[optB88-vdW] HfRh3 in Pm-3m (remark: doubtful: it includes the strain energy of another functional's geometry): formation energy = -0.77 eV/atom
[GGA-PBEsol] YInB2N4 (010) in Cm, 4.3 Å thin film (remark: doubtful: it includes the strain energy of another functional's geometry): surface energy = 1.51 J/m2